We ran DFT (PBEsol) on the antipolar Pbca phase of ZrO₂ with Ba and Nb substituted on 6.25% and 12.5% of the cation sites, respectively (cell and ions relaxed to zero stress, single Zr₂₆Nb₄Ba₂O₆₄ SQS cell) (remark: not checked against measurements) and found that its energy relative to the polar Pca21 phase is -13.6 meV per formula unit. We ran RPBE//r2SCAN+rVV10 on the removal of one surface atom as YCl3(g) on hydroxylated bixbyite Y₂O₃(111) (3.1 bridging OH/nm²) after adsorption of 4.1 HCl/nm² (1.94 nm² slab cell) (remark: not checked against measurements; a rebuilt layer, which a real surface needn't reach; an upper bound) and found that its removal energy (at the easiest site found, with any ligands taken from the surface) is 4.45 eV. We ran r2SCAN molecular dynamics on the recoil ejection of H from the surface of H-terminated Si(111) (one H per surface Si) after addition of 0.9 HCl per nm² (outermost H atom with 1 H-Si bond to the surface, recoil along the outward surface normal, 1.15 nm² cell, 0 K) (remark: this method missed its lab check on differences between elements' cohesive energies) and found that its threshold recoil energy is 3.50 eV and its ratio of the threshold recoil energy to the frozen-atom removal energy is 1.01. We ran r2SCAN-D4//ωB97X-D3(BJ) on gaseous As(NEt2)2(OH) (name: bis(diethylamino)(hydroxy)arsine) (remark: not checked against measurements) and found that its vertical ionization energy is 7.21 eV and its adiabatic ionization energy is 6.88 eV. We ran r2SCAN+rVV10 on the band of the antisymmetric Sn-O stretch of O bonded to Mo and three Sn (the higher in wavenumber of 2 such; one mode per cell) at the reacting site after the step MoO2Cl2 → MoO2Cl* + Cl* on pristine rutile SnO₂(110) surface (1.3 nm² per periodic cell) (remark: the product may have lower forms) and found that its mean length of the stretching bonds is 2.111 Å and its Cartesian force constant between the bond's two atoms (along the bond) is 5.5 eV/Å². We ran HSE06 hybrid DFT on a S_O center in HfZrO₄ in Pc, No. 7 (spin-1/2 center of approximate C1 symmetry in the -1 charge state, on the O site bonded to 1 Hf and 2 Zr (mean bond length 2.11 Å), polar o-phase, Hf and Zr ordered on alternate (001) planes) and found that its net spin on all the Hf atoms is 0.09 electrons, its net spin on all the O atoms is 0.28 electrons, its net spin on all the S atoms is 0.01 electrons and its net spin on all the Zr atoms is 0.61 electrons. When the aqueous cleavage of the Si-N bond of Si(NHSiH3)3-NH2 (a cluster model of silicon nitride) by water (helped by HF) (3 further explicit waters, etchant at 1 mol/L, associative path) is calculated with ωB97M-V/SMD//B3LYP-D4 (remark: this method missed its lab check; the change with temperature is unreliable; another of the molecules may react from a side branch more easily; ωB97M-V's Si-N barriers are far below those from measured etch rates), the Gibbs energy barrier at 80 °C (largest rise from the reactants or any minimum reached first) is 50.5 kJ/mol and the log10 of the Eyring rate per bond in s⁻¹ (80 °C, 1 mol/L of etchant) is 5.4. When S on N's site next to Sc on Ga's site in wurtzite GaN in P63mc (charge +1, atom: Sc with 4 N at 2.03 to 2.44 Å and 1 S at 2.48 Å, part of the defect) is calculated with r2SCAN ΔSCF (remark: such values missed their lab check, which had only other elements), the core-level Sc 2p binding-energy shift (relative to Sc on Ga's site at charge 0) is 0.38 eV, the initial-state part of the Sc 2p shift (relative to Sc on Ga's site at charge 0) is 0.48 eV and the final-state (screening) part of the Sc 2p shift (relative to Sc on Ga's site at charge 0) is -0.10 eV.